Calculated properties

| compound | space group | case | theory | remark | substitutional energy [eV] |
|---|---|---|---|---|---|
| W<sub>5</sub>Nb<sub>2</sub>Ta | I4/mmm, No. 139 | tantalum-site scandium (Sc<sub>Ta</sub>), 1-in-4 replacement | r2SCAN-L | - | 1.38 |
| ordered Ge<sub>0.125</sub>Si<sub>0.875</sub> | I-42m, No. 121 | silicon-site aluminum (Al<sub>Si</sub>) (site 2 of 3), 1-in-28 replacement | r2SCAN+rVV10 | doubtful: it includes the strain energy of another functional's geometry | 0.96 |
| Na3Pt10Si5 | R32 | Au substituting for Pt (site 1 of 3), 1 in 20 | DFT-PBEsol | - | 0.29 |
| M-NbGdO<sub>4</sub> | - | gadolinium-site titanium (Ti<sub>Gd</sub>), 1-in-4 replacement | DFT-PBEsol | - | 3.48 |
| La4Pt3Ag | Pmm2 | Pb substituting for Ag, 1 in 4 | DFT-r2SCAN | - | -0.61 |
| GaAuS<sub>2</sub> | R-3m, No. 166 | sulfur-site nitrogen (N<sub>S</sub>), 1-in-14 replacement | DFT-HSE06 | doubtful: it includes the strain energy of another functional's geometry | 3.07 |
| damiaoite (In<sub>2</sub>Pt) | - | platinum-site tungsten (W<sub>Pt</sub>), 1-in-8 replacement | DFT-r2SCAN | - | 4.65 |
| L12 Pt<sub>3</sub>Ti | - | titanium-site zinc (Zn<sub>Ti</sub>), 1-in-8 replacement | DFT-HSE06 | doubtful | 1.06 |
| Zr2TiS2Se4 | P3m1 | Nb substituting for Zr (next to 6 Se), 1 in 8 | rev-vdW-DF2 | doubtful: it includes the strain energy of another functional's geometry | 1.65 |
| NbTaTi<sub>2</sub>O<sub>8</sub> | Cm, No. 8 | oxygen-site nitrogen (N<sub>O</sub>) (site 1 of 8), 1-in-32 replacement | DFT-PBEsol | - | 2.25 |
| In<sub>3</sub>P<sub>2</sub>As | P-4m2, No. 115 | indium-site tin (Sn<sub>In</sub>) (site 2 of 3), 1-in-24 replacement | DFT-HSE06 | doubtful: it includes the strain energy of another functional's geometry | 1.38 |
| SO3 | P21/c | P substituting for O (site 2 of 3), 1 in 24 | r2SCAN+D3(BJ) | doubtful: the cells may differ in a second way, such as a distortion that only some of them made, so their differences needn't come from the stated change | 4.76 |